thermal ALD of NbSi2 on Si-terminated NbSi2(10-12) from NbH3Cp2, then SiH3N(CH3)2, doses: 10 Pa for 2 s then 100 Pa for 10 s, with 5 s purges | a mean-field microkinetic model on rev-vdW-DF2 (worse than guessing on published processes) (remark: this model missed its lab check; the model has no sink for the precursor's carbon, so any that stays limits growth; saturation is unsure, as dense layers rebuild the surface; no growth of NbSi2, with solid Nb6C5 favoured; that may be false, as this functional puts deposition too far uphill; not yet steady) | net Nb growth per cycle (100 °C) 0.00 atoms/nm² | net Si growth per cycle (100 °C) 0.0092 atoms/nm²